pristine (100) surface of TiN, reaction Ru(cymene)(chd) → Ru(cymene)* + chd* (Ru(cymene)(chd) = (1,3-cyclohexadiene)(p-cymene)ruthenium) at a full inhibitor layer of bis(dimethylamino)dimethylsilane (bound by SiMe2(NMe2)2 → SiC4H12N* + C2H6N*; 1.1 per nm²), less one molecule per cell,, cell footprint 1.78 nm², gas pressure set to 10 Pa
functional: transition-state theory on rev-vdW-DF2//r2SCAN+rVV10
remark: not checked against measurements; with estimated vibrations
log10 of the net rate per site in s⁻¹ at 150 °C, for this reaction in the absence of competing ones: -4.5
log10 of the net rate per site in s⁻¹ at 250 °C, for this reaction in the absence of competing ones: -4.1
log10 of the net rate per site in s⁻¹ at 350 °C, for this reaction in the absence of competing ones: -3.8

a-HfO2 slab with 6.7 surface OH per nm², reaction acetone → C3H5O* + H* (as an enolate), cell footprint 1.19 nm², gas pressure set to 10 Pa
functional: transition-state theory on ωB97M-V//r2SCAN+rVV10
remark: r2SCAN+rVV10 missed its lab check on sticking probabilities; a by-product's leaving isn't counted; one patch of a glass that a learned potential made; the product can fall back, so it assumes a further step that takes 1 s; with estimated vibrations
log10 of the net rate per site in s⁻¹ at 150 °C, for this reaction in the absence of competing ones: -9.1
log10 of the net rate per site in s⁻¹ at 250 °C, for this reaction in the absence of competing ones: -10.2
log10 of the net rate per site in s⁻¹ at 350 °C, for this reaction in the absence of competing ones: -11.0
log10 of the net rate per site in s⁻¹ at 450 °C, for this reaction in the absence of competing ones: -11.6